With r2SCAN on HSE06 geometries, we obtain for Hf on Si's site next to interstitial O in α-quartz SiO2 (space group P3221) (charge +2, spin 1, about C1 symmetry, nucleus: O with 2 Si at 1.57 to 1.64 Å, 3.14 Å from the atom with the most spin) a quadrupole coupling eQVzz/h of ¹⁷O of -5.08 MHz and a net spin on the atom (in its Voronoi cell) of 0.010 electrons. With r2SCAN molecular dynamics, we obtain for the recoil ejection of HfBr from the surface of a-HfO2 with each replaced O exchanged for 2 Br, 0.8 per nm², starting from the bare surface (E_kick = 20.77 eV away from the surface along its normal, on HfBr as a whole incl. bridging ligands, single run, 5 Hf-O and 1 Br-Hf anchoring bonds, Hf 1.65 Å below the topmost atom, 1.19 nm² cell, 0 K, fragment tracked as kicked atoms with attached ligands, dissociated ones removed) (remark: a learned potential made the glass) a kinetic energy of the departing fragment along the normal (at 119.21 fs) of 5.34 eV, a kinetic energy of the departing fragment along the normal (at 145.34 fs) of 4.58 eV, a kinetic energy of the departing fragment along the normal (at 172.34 fs) of 3.77 eV, a kinetic energy of the departing fragment along the normal (at 205.34 fs) of 2.12 eV, a kinetic energy of the departing fragment along the normal (at 249.28 fs) of 1.80 eV and a kinetic energy of the departing fragment along the normal (at 291.28 fs) of 1.68 eV.